Simulation summary

According to PBEsol, Rh2S (Fm-3m) has a density of 9.39 g/cm³ and a states at Fermi level of 0.79 per eV per atom.

At the r2SCAN, for the best-conducting or the mean polarisation level, HfMoP (I4/mmm) shows an energy of the lowest plasmon for the best-conducting or the mean polarisation of 21.38 eV.

According to r2SCAN, Rb2PbGeBr6 (Pc) has a formation energy of -1.32 eV/atom.

At the r2SCAN level, strontium monotelluride (P6_3/mmc) shows a formation energy of -1.98 eV/atom.

At the r2SCAN's bands with HSE06's correction to the gap (with spin-orbit coupling) level, NaGeAs (R3m) (temperature: 900, doping: 20) shows a calculated band gap with spin-orbit coupling, negative for an overlap of 0.75 eV.

At the linear response in PBEsol level, ReAl4 (Im-3m) shows an electron-phonon coupling λ of 0.80.

According to r2SCAN, ThPb3 (Pm-3m) has a resistivity at 300 K of a square wire 8 nm wide in r2SCAN of 38.3 μΩ cm.

At the r2SCAN level, D022 VPt3 (I4/mmm) shows a density of 17.93 g/cm³, an energy above competing phases of -17 meV/atom, a cohesive energy of 5.95 eV/atom and a states at Fermi level of 0.72 per eV per atom.